Calculated properties

Formula & Case & Functional & Remark & (+/0) level relative to the valence band maximum [eV] & (+/0) level's depth below the conduction band minimum [eV] \\
\hline
diamond cubic elemental silicon & Sb–Si defect pair (Sb_Si–Si_i), net spin 0 μB at charge +1 and 1 μB at charge 0, in a metastable form at charge +1 & DFT-r2SCAN & it has rearranged away from the named sites; one charge would lose its carrier to a band; this method missed its lab check & -0.04 & 0.81 \\